Calculated properties

Q: What does HSE06-D3(BJ)//r²SCAN+rVV10 give for the reaction HfCl4 → HfCl3* + Cl* at a full inhibitor layer of trimethoxy(phenyl)silane (bound by SiPh(OMe)3 + H* → SiC8H11O2* + CH4O; 2.5 per nm²) on amorphous HfO<sub>2</sub> with 6.7×10¹⁴ OH/cm² (slab cell with a surface area of 1.19 nm²) (remark: not checked against measurements; an unconfirmed saddle; one patch of a glass that a learned potential made)?
A: The transition-state energy referenced to the reactants at infinite separation is 0.94 eV, the reaction barrier from the adsorbed state is 1.99 eV and the change in transition-state energy due to the inhibitor (inhibited − uninhibited, most favorable site on each) is 3.31 eV.

Q: What does ωB97M-V//ωB97X-D3(BJ) give for the gas-phase dissociative electron attachment e⁻ + Si(SiMe3)F2 → SiF2⁻ + SiMe3 (remark: not checked against measurements)?
A: The thermodynamic energy threshold E<sub>thr</sub> at 0 K is 1.07 eV.

Q: What does r2SCAN give for wurtzite AlN doped with 33.3% Gd on the cation sites ((0001) thin film under 0% biaxial strain, one quasirandom Al<sub>32</sub>Gd<sub>16</sub>N<sub>48</sub> supercell) (remark: not checked against measurements)?
A: The unit-cell parameter a is 3.356 Å and the unit-cell edge c is 5.247 Å.

Task: estimate the r²SCAN+rVV10 result for the band of the Si-H stretch of SiH bonded to three C (one mode per cell) at the reacting site before the step Cl* + H* → HCl(g) (at two neighbouring top atoms (Si-Cl and Si-H)) on otherwise hydrogen-terminated 4H-SiC(0001) surface (A<sub>cell</sub> = 1.0 nm²) (remark: not checked against measurements).
Answer: integrated IR absorption intensity per cell, polarised along the surface normal 13 km/mol

Q: What does r²SCAN+rVV10 give for one Rh atom on a substrate-free 1H-MoSe<sub>2</sub> single layer with an isolated Se vacancy in the upper atomic plane of Se (transition-state structure for through-plane migration across the sheet)?
A: The deformation energy of the sheet is 4.53 eV.

Task: estimate the r2SCAN result for an H atom (neighbours Zn at 1.71 Å (which has 3 O), In at 2.00 Å (4 O), In at 2.03 Å (4 O); nearest O at 2.69 and 2.70 Å) at an O vacancy holding one H (charge -1; as H on metal; the missing O was bonded to 2 In and 2 Zn; nearest metals Zn at 1.9 Å, In at 2.1 Å, In at 2.1 Å, Zn at 2.5 Å and In at 3.2 Å) in amorphous In-Ga-Zn-O (In:Ga:Zn = 5:1:6) (remark: such values missed their lab check, which had only other elements; a learned potential made the glass; it may ionize in a larger cell; metals trap two of the electrons, and in HSE06 such forms are almost never as stable as charge +1; the sign means little, as η is near 1).
Answer: electric quadrupole coupling constant C_Q of the ²H nucleus 0.040 MHz and asymmetry η<sub>Q</sub> of the quadrupole coupling tensor 0.96

Q: What does ωB97X-D3(BJ) give for gaseous In(CF3) (name: (trifluoromethyl)indium)?
A: The ZPE correction is 0.330 eV, the lowest harmonic frequency is 93 1/cm and the highest harmonic frequency is 1166 1/cm.

Task: estimate the r²SCAN on HSE06 geometries result for As on Al's site in wurtzite AlN (P63mc) (charge +1, spin 1/2, about Cs symmetry, nucleus: Al with 4 N at 1.88 to 1.90 Å, 7.71 Å from the atom with the most spin, mean of 2 alike) (remark: this charge is never the stable one; rough, as it's sensitive to the k-mesh; the isotropic part lacks core polarization).
Answer: ²⁷Al isotropic hyperfine coupling constant 6.47 MHz and axial part b of the aluminum-27 hyperfine interaction (A∥ = A<sub>iso</sub> + 2b) 0.31 MHz

Task: estimate the r²SCAN ΔSCF on r²SCAN+rVV10 geometries result for an F atom (bonded to Si of the surface) of reacted XeF2 (split into Xe (with no bond to the surface), F (on Si) and CH3F (with CH3 from the slab, with no bond to the surface)) on α-cristobalite SiO2(101) with 2.4 OSiMe3 and 2.4 OH per nm² (coverage 0.61 per nm²) (remark: not checked against measurements; one of several forms of this termination; other products may be lower).
Answer: F 1s BE shift (reference: F attached to Xe in XeF<sub>2</sub> vapor) -0.11 eV, ΔBE_initial(F 1s) vs. F bonded to Xe in XeF<sub>2</sub>(g) -0.37 eV and final-state effect on the F 1s core-electron binding energy shift from F bonded to Xe in gaseous XeF<sub>2</sub> 0.26 eV

Task: estimate the r²SCAN + Landauer transport result for the Al-terminated θ-CuAl2(110) / about 5 Å of melt-quenched TiN / Al-terminated θ-CuAl2(110) junction (lowest total energy among 3 small samples, stack order bottom → top, close-packed rows aligned parallel) (remark: this method missed its lab check on sharp joins of pure metals; a learned potential made the glass; the film has reacted with the leads; may not be converged).
Answer: specific resistance 3.75 fΩ m², electron reflection coefficient R (mean) 76.9 % and areal Landauer conductance 0.2050 ×10¹⁵ S/m²

Q: What does r2SCAN give for an O atom (bonded to 2 In and 1 Zn; 3.77 Å from the defect) at interstitial H (charge -1; as a hydroxyl; nearest metals Zn at 2.3 Å, In at 2.6 Å, In at 2.7 Å, In at 3.0 Å and In at 3.0 Å) in amorphous In-Ga-Zn oxide (In:Ga:Zn = 2:1:1) (remark: such values missed their lab check; a learned potential made the glass; it may ionize in a larger cell; metals trap two of the electrons, and in HSE06 such forms are almost never as stable as charge +1)?
A: The ¹⁷O quadrupolar coupling constant C_Q is 4.68 MHz and the asymmetry η<sub>Q</sub> of the quadrupole coupling tensor is 0.46.

Task: estimate the LDA result for wurtzite AlN with B on 20.8% of the cation sites (stress-free, one quasi-random Al38B10N48 cell, uniform polarization reversal through the layered hexagonal structure) (remark: not checked against measurements).
Answer: ΔE<sub>sw</sub> (switching barrier) 310.7 meV per formula unit and energy difference between the reversed and initial states at fixed dopant positions 0.3 meV per formula unit

Task: estimate the scalar-relativistic PBE0 result for an isolated pair of neutral Ti and As atoms (lowest electronic state found, head-on collision, by centre-of-mass energy) (remark: not checked against measurements).
Answer: internuclear separation at closest approach for E = 1000 eV 0.535 Å and internuclear separation at closest approach for E = 3000 eV 0.3733 Å

Task: estimate the r2SCAN result for Cr on Au's site at the coherent twin boundary on (111) in Au (Fm-3m) (remark: this method missed its lab check).
Answer: change in fault energy per 1% of sites, estimated for a dilute random solid solution 0.7 mJ/m²

Task: estimate the binary-encounter-Bethe (BEB) theory on Hartree-Fock orbitals with an ωB97M-V threshold result for gaseous ZnMe(OPh) (name: methyl(phenoxo)zinc) (remark: not checked against measurements).
Answer: Maxwellian electron-impact ionization rate coefficient at T<sub>e</sub> = 2 eV 8.3e-16 m³/s, Maxwellian electron-impact ionization rate coefficient at T<sub>e</sub> = 3 eV 5.1e-15 m³/s, Maxwellian electron-impact ionization rate coefficient at T<sub>e</sub> = 5 eV 2.8e-14 m³/s and Maxwellian electron-impact ionization rate coefficient at T<sub>e</sub> = 10 eV 1.3e-13 m³/s

Task: estimate the ωB97M-V/C-PCM//B3LYP-D4 with no outer waters and a literature proton hydration energy result for the aqueous equilibrium [Ni(OH)(H2O)5]²⁺ ⇌ [Ni(OH)2(H2O)4]⁺ + H⁺ (remark: the same calculation in ωB97M-V/SMD missed its lab check; a ligand is largely a radical, so the oxidation state is only formal).
Answer: pKa value at 25 °C -1.5

Q: What does rev-vdW-DF2//r²SCAN+rVV10 give for initially bare anatase TiO2(101), after adsorbing 1.7 HBr per nm² (1.16 nm² cell)?
A: The ΔV<sub>vac</sub> relative to the unmodified surface, referenced to the bulk-like potential in the slab interior is 0.50 eV.

Q: What does PBEsol with a finer k-mesh on r²SCAN+rVV10 geometries give for a shorted metal-ferroelectric-metal structure of Pca2_1 Hf<sub>0.5</sub>Zr<sub>0.5</sub>O<sub>2</sub>(001) with Ti-terminated TiN(111) as top and bottom electrodes (8 cation planes thick, ordered alloy, rock-salt TiN strained to fit the film, abrupt single-domain model, polarization counted from cubic fluorite, with 1/2 O removed for each outermost cation at its top interface, polarized away from the top interface) (remark: not checked against measurements; the film became distorted at an interface; the reference film became distorted at an interface; includes any change in the interface's reconstruction)?
A: The formation energy of the O-deficient interface from the stoichiometric one, referenced to O<sub>2</sub> at 0 K without correction is 5.29 eV per O removed.

Task: estimate the r²SCAN with a full core hole result for the O atom (of those within 4 Å) whose 1s level changes most at an O vacancy (charge 0) in amorphous In-Ga-Zn-O (In:Ga:Zn = 4:2:3) (remark: such values missed their lab check; a learned potential made the glass; some sites may ionize in a larger cell; some sites include a lasting rearrangement of the glass).
Answer: highest of 15 site-resolved oxygen K-edge absorption centroids (taken from 528 to 548 eV, spectra broadened by 1 eV and calibrated to the experimental ZnO peak) 538.97 eV, 1σ spread of the O K-edge absorption centroid over 15 sites 0.24 eV, average defect-induced shift in the oxygen K-edge absorption onset over 15 sites, each referenced to the same atom without the defect -0.31 eV, O K-edge absorption onset shift relative to the same atom without the defect, minimum over 15 sites -0.93 eV, ΔE<sub>onset</sub> (O K-edge XAS, same atom with defect minus without, max over 15 sites) 0.20 eV and variability (1 SD) of the O K-edge absorption threshold shift across 15 sites 0.26 eV

Task: estimate the RPBE + defect scattering theory result for the N interstitial (N<sub>i</sub>) in trigonal Pd<sub>2</sub>Al<sub>3</sub> (P-3m1) (remark: not checked against measurements; a host atom left its site as it relaxed).
Answer: average residual resistivity per at.% over crystal directions, dilute limit 35.4 μΩ cm per at.%

Task: estimate the r2SCAN result for a free-standing 1.1 nm thick (100) film of CuAl2 (I4/mcm) (11 atomic layers, both faces Al-terminated and cut 1.09 Å above the next Al layer).
Answer: density of states at the Fermi level 0.310 states/(eV atom)

Task: estimate the PBEsol on rescaled r²SCAN geometries result for a free-standing (0001) nanofilm (thickness 1.07 nm) of hexagonal Ru (P6<sub>3</sub>/mmc) (slab of 5 atomic layers, ordered F adlayer (7.9 atoms/nm²) on the top surface, 300 K, transport along [11-20]) (remark: not checked against measurements).
Answer: ballistic electrical conductance per unit width with a rigid -0.2 eV shift of the Fermi level 17.1 G₀/nm, ballistic electrical conductance per unit width with a rigid -0.1 eV shift of the Fermi level 19.2 G₀/nm, ballistic electrical conductance per unit width with a rigid +0.1 eV shift of the Fermi level 20.5 G₀/nm and ballistic electrical conductance per unit width with a rigid +0.2 eV shift of the Fermi level 20.5 G₀/nm

Q: What does r²SCAN ΔSCF on r²SCAN+rVV10 geometries give for an F atom (bonded to Xe, and to Al of the surface) of intact adsorbed XeF2 on bare α-Al2O3(0001) (coverage 0.73 per nm²) (remark: not checked against measurements; at best metastable, as a reacted form is lower)?
A: The ΔBE_initial(F 1s) vs. F bonded to Xe in XeF<sub>2</sub>(g) is 0.68 eV.

Q: What does r²SCAN on r²SCAN+rVV10 geometries give for the reaction Si-O + H2O → Si-OH + H-O of one molecule with one Si-O bond in La<sub>2</sub>Si<sub>2</sub>O<sub>7</sub> glass (one typical bond, r(Si–O) = 1.64 Å, CN(attacked Si) = 4 O, CN(leaving O) = 1 Si + 2 La, θ at O = 95°, 118° relative to the bond) (remark: barely checked against measurements; a learned potential made the glass; other bonds change too; probably about 0.2 eV too low, to judge by coupled cluster on molecules; the search is unsure in glasses with a metal; the highest of 3 saddles; a higher saddle may lie on the way)?
A: The relative TS energy ΔE<sub>TS</sub> (w.r.t. the gas-phase reactant and guest-free glass) is 1.41 eV.

Q: What does LAK on r²SCAN geometries give for an O atom (bonded to 2 In and 1 Ga; 3.45 Å from the defect) at an O vacancy (charge 0; the missing O was bonded to 2 In and 1 Ga; nearest metals Ga at 1.6 Å, In at 2.0 Å, In at 2.2 Å, Ga at 3.0 Å and In at 3.5 Å) in a-InGaO (In:Ga = 3:1) (remark: such values missed their lab check; a learned potential made the glass)?
A: The ¹⁷O quadrupolar coupling constant C_Q is 5.71 MHz.

Task: estimate the r²SCAN + T-matrix and Boltzmann transport result for Cl at the O position (ClO) in rock-salt MgO ([defect] = 1×10²⁰ cm⁻³, q = +1, ignoring scattering from mobile carriers) (remark: this method missed its lab check on dopants that give free carriers; the defect's scattering is probably a little low).
Answer: mean phonon-defect scattering rate τ⁻¹ at 2 THz from the force-constant perturbation V<sub>K</sub> alone 0.086 ns⁻¹, mean phonon-defect scattering rate τ⁻¹ at 3 THz from the force-constant perturbation V<sub>K</sub> alone 0.60 ns⁻¹, mean phonon-defect scattering rate τ⁻¹ at 4 THz from the force-constant perturbation V<sub>K</sub> alone 2.5 ns⁻¹, mean phonon-defect scattering rate τ⁻¹ at 6 THz from the force-constant perturbation V<sub>K</sub> alone 26 ns⁻¹, mean phonon-defect scattering rate τ⁻¹ at 8 THz from the force-constant perturbation V<sub>K</sub> alone 180 ns⁻¹ and mean phonon-defect scattering rate τ⁻¹ at 12 THz from the force-constant perturbation V<sub>K</sub> alone 200 ns⁻¹

Q: What does ωB97M-V//PBE0-D3(BJ) give for the gas-phase reaction Al(CH2CHCH2)I2 → AlI + CH2CHCH2I (remark: this method missed its lab check on main-group barriers; the saddle lies below the separated products; a bond opens before this saddle, over an unknown barrier)?
A: The enthalpy of activation at 298 K for a single step is 244.3 kJ/mol.

Q: What does ωB97X-D3(BJ) give for the reactant complex of the gas-phase ligand exchange Ru(C2H5)Cp(CO)2 + AlH(CH3)2 → RuHCp(CO)2 + Al(C2H5)(CH3)2 (total electron spin 0)?
A: The d(Ru–C) for the bond broken by the reaction is 2.15 Å, the Mayer bond order of the reaction's scissile Ru–C bond is 0.89, the d(Al–H) for the bond broken by the reaction is 1.60 Å, the Mayer bond order of the reaction's scissile Al–H bond is 0.93, the distance between the Ru and H atoms that become bonded in the reaction is 3.57 Å and the Mayer bond order of the Ru–H bond formed in the reaction is 0.00.

Task: estimate the rev-vdW-DF2 result for Al(CH<sub>3</sub>)<sub>3</sub> on Al/Ni-terminated NiAl(110) with 8.5 preadsorbed CO per nm² (lateral cell area: 0.94 nm²) (remark: this method missed its lab check on clean surfaces; it may split as it lands).
Answer: adsorption energy, with more negative values meaning stronger binding -0.39 eV

Task: estimate the LDA result for P42/nmc-phase ZrO<sub>2</sub> whose cation sites are 12.5% Fe and whose O sites are 3.12% vacant, the vacancies compensating the dopant (relaxed lattice parameters and positions (zero stress), one Zr<sub>28</sub>Fe<sub>4</sub>O<sub>62</sub> SQS, no configurational averaging) (remark: the same calculation in r2SCAN+rVV10 missed its lab check; the tetragonal cell is distorted, and is tetragonal only on average; the gap is narrow, which makes responses unsure).
Answer: average low-frequency dielectric constant at constant strain 29.5, lowest principal static κ at fixed strain 25.4, middle principal static relative permittivity at fixed strain 29.6 and maximum principal value of the clamped static dielectric tensor (constant strain) 33.5

Q: What does HSE06 give for Ba at the Ga position (BaGa) in alpha-GaN (remark: not checked against measurements)?
A: The maximum stable charge state is 1 e and the lowest thermodynamically stable charge state is -1 e.

Task: estimate the r2SCAN result for Cu on Mo's site in amorphous Mo2C (mean over sites) (remark: not checked against measurements; a learned potential made the glass).
Answer: substitutional formation energy referenced to bulk Cu and bulk Mo 0.83 eV